Calculated properties

PET-OMat-S (machine-learned potential) gives ordered Zn0.25Hg0.75S0.5Se0.5 in Fmm2 a frequency of the lowest Γ-point optical mode (negative values denote imaginary frequencies) of 26.14 cm-1.
PET-OMAD-S (machine-learned potential) predicts that ordered Zn0.2Cd0.8Se in I-4 has a frequency of the lowest Γ-point optical mode (negative values denote imaginary frequencies) of 48.58 cm-1.